Formula; Case; Theory; Remark; Result
H/Si(001)-(2×1), H-covered everywhere but the reaction site; reaction SiH3CH3(g) → SiH3* + CH3* (dissociative adsorption) at neighbouring atoms of two dimers in one row (bare Ge and bare Ge), A = 2.36 nm² per surface cell; transition-state theory on HSE06-D3(BJ)//r2SCAN+rVV10; r2SCAN+rVV10 missed its lab check on barriers; "log10 of the rate coefficient in s⁻¹ for crossing the barrier out of the adsorbed state at 800 °C 6.6; log10 of the rate coefficient in s⁻¹ for crossing the barrier out of the adsorbed state at 1000 °C 7.4"
silicon (001)-2x1 passivated with chlorine except at the sites involved; reaction Si(SiH3)4(g) → Si(SiH3)3* + SiH3* (dissociative adsorption) at the two atoms of one dimer (bare Si and bare Si), in-plane supercell area of 2.36 nm²; transition-state theory on rev-vdW-DF2//r2SCAN+rVV10; r2SCAN+rVV10 missed its lab check on barriers; "common logarithm of the rate coefficient in s⁻¹ for reaction from the adsorbed state at T = 400 °C 5.2; common logarithm of the rate coefficient in s⁻¹ for reaction from the adsorbed state at T = 600 °C 7.0; common logarithm of the rate coefficient in s⁻¹ for reaction from the adsorbed state at T = 800 °C 8.2; common logarithm of the rate coefficient in s⁻¹ for reaction from the adsorbed state at T = 1000 °C 9.0"
α-cristobalite SiO2(101) with 4.9 single Si-OH groups per nm²; "reaction O-SiMe2(NMe2)* → O-SiHMe2* + MeN=CH2 (β-hydride elimination; following O-H* + SiMe2(NMe2)2 → O-SiMe2(NMe2)* + HNMe2; the grafted Si is bonded to one O of the surface), A = 1.63 nm² per surface cell"; transition-state theory on r2SCAN+rVV10; not checked against measurements; "lg(k/s⁻¹) at 100 °C -33.4; lg(k/s⁻¹) at 200 °C -23.4; lg(k/s⁻¹) at 300 °C -16.9; lg(k/s⁻¹) at 400 °C -12.3"